DFT results

PtY3Ge2 (Pnma), (001) face; DFT (r2SCAN); surface energy: 1.24 J/m²
In2AlAs3 (I-4m2), (116) surface; r2SCAN+rVV10; surface energy: 0.77 J/m²
kesterite SnBeCu2Se4, (100) face; DFT (r2SCAN); surface energy: 0.65 J/m²
B20 RuGe, (111) face; DFT (r2SCAN) (remark: may be polar); surface energy: 1.95 J/m²
RuSn7Cd8Cu16Te16S16 (Fmm2), (001) face; r2SCAN+rVV10; surface energy: 0.49 J/m²
TaSc2C3 (Immm), (103) face; DFT (r2SCAN); surface energy: 1.56 J/m²
NbWO5 (C2/c), (11-2) surface, another cut; DFT (r2SCAN); surface energy: 0.64 J/m²
W18RhZn17N36 (C2/m), (001) face; DFT (r2SCAN) (remark: perhaps lowered by a distortion); surface energy: 1.76 J/m²
Pd2MnSn (Fm-3m), (110) surface; DFT (r2SCAN); surface energy: 1.11 J/m²
K3GaS3 (P21/c), (010) surface; DFT (r2SCAN); surface energy: 0.28 J/m²
InCs3As2 (Ibam), (141) face; r2SCAN+rVV10 (remark: perhaps lowered by a distortion); surface energy: 0.29 J/m²
Ga12HfY3 (P4/mmm), (114) face; DFT (r2SCAN); surface energy: 0.87 J/m²